When Mg3HgS4 in Cmmm is calculated with SevenNet-l3i5 (machine-learned potential) (remark: without LO-TO splitting), the highest zone-center phonon frequency is 273 cm⁻¹.
When HgZn3S4 in Amm2 is calculated with r²SCAN (remark: without LO-TO splitting), the highest zone-center phonon frequency is 332 cm⁻¹.
We ran PET-OMat-S+D3(BJ) (machine-learned potential) on In₂Ga₂SSe₃ in Pm, #6 (under biaxial strain of -3% in the (001) plane, other dimensions fixed) (remark: without LO-TO splitting) and found that its highest zone-center phonon frequency is 306 cm⁻¹.
We ran GFN1-xTB (tight binding) on Ga₄N₃Sb in P3m1, #156 (keeping the Ga₄N₃As lattice) (remark: without LO-TO splitting) and found that its highest zone-center phonon frequency is 475 cm⁻¹.
When D0a NbNi₃ (under biaxial strain of +1.6% in the (010) plane) is calculated with PET-OMat-S (machine-learned potential) (remark: without LO-TO splitting), the highest zone-center phonon frequency is 255 cm⁻¹.
We ran HSE on KSnH in Ama2, #40 (under biaxial strain of -3% in the (001) plane) (remark: doubtful: the cells may differ in a second way, such as a distortion that only some of them made, so their differences needn't come from the stated change; without LO-TO splitting) and found that its highest zone-center phonon frequency is 1531 cm⁻¹.
When BaYAgTe₃ in Cmcm, #63 is calculated with PET-OMAD-S (machine-learned potential) (remark: without LO-TO splitting), the highest zone-center phonon frequency is 161 cm⁻¹.
When Cd3Mg2S4Se in R3m is calculated with MACE-MPA-0 (machine-learned potential) (remark: without LO-TO splitting), the highest zone-center phonon frequency is 353 cm⁻¹.
We ran GGA-PBEsol on HgBiOSe in C2, #5 (remark: without LO-TO splitting) and found that its highest zone-center phonon frequency is 439 cm⁻¹.
When AuCd in R-3m is calculated with r²SCAN (remark: without LO-TO splitting), the highest zone-center phonon frequency is 149 cm⁻¹.
We ran r²SCAN on δ′-Ti₂N (under biaxial strain of -1% in the (001) plane) (remark: without LO-TO splitting) and found that its highest zone-center phonon frequency is 648 cm⁻¹.
When Li₂LuBiTe₄ in P2/m, #10 is calculated with PET-MAD-S 1.6 (machine-learned potential) (remark: without LO-TO splitting), the highest zone-center phonon frequency is 192 cm⁻¹.